According to vdW-DF-C09, the (10-10) surface of alpha-NiS (space group P63/mmc) (5.9 Å film) has a surface energy per unit area of 0.90 J m⁻².
At the PBE level, a (11-20)-oriented surface of trigonal magnesium zinc oxide MgZnO2 (space group No. 156) (4.9 Å slab) (remark: doubtful: it includes the strain energy of another functional's geometry) shows a surface energy per unit area of 1.16 J m⁻².
According to SevenNet-0 (machine-learned potential), the (001) surface of high-temperature clinoenstatite (MgSiO3) (space group C2/c) (7.4 Å film) has a surface energy per unit area of 1.41 J m⁻².
According to MEAM (force field), the (0001) surface of dhcp Co (space group P63/mmc) (9.9 Å film) has a surface energy per unit area of 2.09 J m⁻². As measured, Co (Fm-3m) has a mean surface energy of 2.282 J/m² (high temperature, near melting point).
According to PBEsol, a (10-10)-oriented surface of cinnabar-type HgTe (6.5 Å slab) has a surface energy per unit area of 0.26 J m⁻².
According to PET-OMAD-S+D3(BJ) (machine-learned potential), a (11-20)-oriented surface of wurtzite ZnS (7.6 Å slab) has a surface energy per unit area of 0.74 J m⁻².
According to PBE, the (11-20) surface of MnFeNi (space group P3m1) (3.7 Å film) (remark: doubtful: it includes the strain energy of another functional's geometry) has a surface energy per unit area of 2.80 J m⁻².
According to r²SCAN, the (11-20) surface of TaGe2Sb (space group R3m) (7.3 Å film) (remark: doubtful: it includes the strain energy of another functional's geometry) has a surface energy per unit area of 0.65 J m⁻².